| Compound | Symmetry | Method | Remark | Result |
|---|---|---|---|---|
| Bi$_{2}$Ti$_{4}$O$_{11}$(100) (C2/c) with a Pd$_{4}$Se(001) (P$\bar{4}$2$_{1}$c) overlayer | - | r2SCAN+rVV10 | this method failed a lab check: work of separation | work of separation 0.791 J/m² |
| CuInSe$_{2}$(110) (I$\bar{4}$2d) with a NaBr(100) (Fm$\bar{3}$m) overlayer, lattice match 3 | - | r2SCAN+rVV10 with HSE06 band edges | - | valence offset (film less substrate) -2.10 eV; conduction offset (film less substrate) 2.49 eV |
| In$_{0.125}$Al$_{0.4375}$Ga$_{0.4375}$N/Ga$_{0.875}$Al$_{0.125}$N heterojunction on GaN(0001) | - | HSE06 with spin–orbit coupling | this method failed a lab check: barrier for holes | hole barrier from the first layer into the second -0.101 eV |
| LaOBr/BiBrTe bilayer | - | r2SCAN+rVV10 with HSE06 band edges | - | electron barrier from the lower sheet into the upper 2.11 eV |
| Cu(110) (Fm$\bar{3}$m) with a HfMo$_{2}$(110) (Fd$\bar{3}$m) overlayer, lattice match 4 | - | r2SCAN+rVV10 | - | work of separation 3.85 J/m²; shortest distance across 2.37 Å; contact potential -0.715 eV |
| P42/nmc HgI2(001) on I-42d CdSnAs2(110), fit 2 | - | r2SCAN+rVV10 | - | work of separation 0.359 J/m²; shortest distance across 2.49 Å; interface dipole -0.165 eV |
| Os3Ni on amorphous Al2O3 | - | r2SCAN | a learned potential made the glass; this method failed a lab check: effective work function on HfO₂ | effective work function 4.49 eV |
| Sb$_{2}$Se$_{3}$(100) (Pnma) with a SiB$_{3}$(110) (Imma) overlayer | - | r2SCAN+rVV10 with HSE06 band edges | - | valence offset (film less substrate) -0.385 eV; conduction offset (film less substrate) 0.463 eV |
| Im-3m Na(110) on P6222 NbSi2(0001) | - | r2SCAN+rVV10 | - | work of separation 1.06 J/m²; shortest distance across 2.90 Å; contact potential -1.15 eV |
| Cd(0001)/Ta-terminated tungsten carbide-structured TaN(10$\bar{1}$1) stack | - | r2SCAN+rVV10 | - | work of separation 2.37 J/m²; work of adhesion (at most twice the metal's surface energy) 0.919 J/m²; contact angle 0 degrees; spacing 2.47 Å |
| Pnma GeSe(100) on P42/mnm MnF2(110) | - | r2SCAN+rVV10 with HSE06 band edges | - | valence offset (film less substrate) 2.29 eV; conduction offset (film less substrate) -1.20 eV |
| La$_{2}$ZnO$_{4}$ (001) surface | Pnma, No. 62 | r2SCAN | - | surface energy 0.92 J/m2 |